Al2GaRhSc3Si2 in No. 38; DFT (r2SCAN); R at λ = 450 nm: 52 %; R at λ = 550 nm: 46 %; R at λ = 633 nm: 50 %; R at λ = 650 nm: 50 %
LiUBr2Cl4 in C2; r2SCAN+rVV10 shifted to the HSE06 gap; refractive index for 589 nm light polarised at an angle of 25° to the a-axis: 1.96; real part of the refractive index for E ∥ b at 589 nm: 2.04; refractive index at 589 nm at 47° to the c axis: 2.05
ScNbH4 in P4/mmm; DFT (r2SCAN); E_form: -0.51 eV per atom
Pb9O4Br10 in P4/n; r2SCAN+rVV10 shifted to the HSE06 gap; refractive index perpendicular to the c axis at 589 nm: 2.45; refractive index at 589 nm for light polarized along c: 2.37
ordered K0.25Li0.75PaO3 in No. 204; DFT (r2SCAN); O 2p PDOS per atom integrated over occupied states: 4.7; DOS-weighted average of E − E_VBM over occupied O 2p states: -1.68 eV
PtLu3 in No. 62; DFT (r2SCAN); Lu 5d PDOS per atom integrated over occupied states: 2.1; occupied Lu 5d band centre relative to EF: -1.93 eV; Lu 4f PDOS per atom integrated over occupied states: 14; occupied Lu 4f band centre relative to EF: -5.11 eV; Pt 5d PDOS per atom integrated over occupied states: 8.9; occupied Pt 5d band centre relative to EF: -3.98 eV
Ga5Cu3La2 in No. 115; DFT (r2SCAN); interband contribution to ε2 at 3 eV: 12; interband contribution to ε2 at 5 eV: 9.2
K3Sc3NpS8 in R-3m; r2SCAN+rVV10; net spin moment: 0.00 Bohr magnetons per atom
Zn4Ag4Sc3 in No. 71; DFT (r2SCAN); interband contribution to ε2 at 0.5 eV: 114; interband contribution to ε2 at 0.75 eV: 56; interband contribution to ε2 at 1 eV: 37; interband contribution to ε2 at 1.25 eV: 25; interband contribution to ε2 at 1.5 eV: 19; interband contribution to ε2 at 2 eV: 11
SnRh2P in No. 59; DFT (r2SCAN); abs. cross section per particle volume (small sphere in water, 400–700 nm): 16 μm²/μm³; abs. cross section per particle volume (small sphere in water, 700–1350 nm): 5.7 μm²/μm³
TaRb2SCl5 in No. 107; r2SCAN+rVV10 shifted to the HSE06 gap; n(0): 1.92; high-frequency dielectric constant: 3.70; refractive index at 589 nm: 1.99; double refraction at long wavelengths: 0.162; birefringence at a wavelength of 589 nm: 0.209; Abbe number Vd: 17
Cd3LiRb4F12 in No. 229; DFT (r2SCAN); μ0M: 0.036 T; DOS spin polarization at EF: -95 %